## NH3 on 1 ML CH3-capped Si(111) (one CH3 atop each top Si), coverage 0.87 per nm², intact
r²SCAN+rVV10 results
shortest nonbonded distance from adsorbate N to surface H: 2.73 Å
largest change in N-H bond length on adsorption: 0.001 Å

## atomic N adsorbed on α-cristobalite SiO2(101) with 4.9 Si-CH3 per nm², coverage 0.61 per nm²
r²SCAN+rVV10 results
remark: at best metastable, as a reacted form is lower in r2SCAN+rVV10
shortest nonbonded distance from adsorbate N to surface H: 2.61 Å

## N2 adsorbed on β-Si3N4(0001) with 6.0 F and 6.0 NH per nm², coverage 0.67 per nm², intact
r²SCAN+rVV10 results
shortest nonbonded distance from adsorbate N to surface H: 2.63 Å
largest change in N-N bond length on adsorption: 0.000 Å

## ZrCp(NMe2)3 adsorbed on 4H-SiC(0001), with one OH on each top Si atom, coverage 1.02 per nm², intact
r²SCAN+rVV10 results
remark: an idealized termination
shortest nonbonded distance from adsorbate N to surface H: 2.41 Å
largest change in Zr-C bond length on adsorption: -0.048 Å
largest change in Zr-N bond length on adsorption: 0.036 Å
largest change in C-N bond length on adsorption: 0.010 Å

## benzotriazole adsorbed on diamond(100)-(2×1), with one H on each dimer atom, coverage 0.99 per nm², intact
r²SCAN+rVV10 results
shortest nonbonded distance from adsorbate N to surface H: 2.68 Å

## NF3 adsorbed on AlN(0001) with NH2 on 3/4 of the top Al atoms and NH3 on the remaining 1/4, coverage 1.00 per nm², intact
r²SCAN+rVV10 results
remark: the slab has an unscreened polarization field
shortest nonbonded distance from adsorbate N to surface H: 2.66 Å
largest change in F-N bond length on adsorption: 0.006 Å

## N2 adsorbed on hydroxylated α-Al2O3(0001), with 15.3 bridging OH per nm², coverage 0.73 per nm², intact
r²SCAN+rVV10 results
shortest nonbonded distance from adsorbate N to surface H: 2.68 Å
largest change in N-N bond length on adsorption: 0.000 Å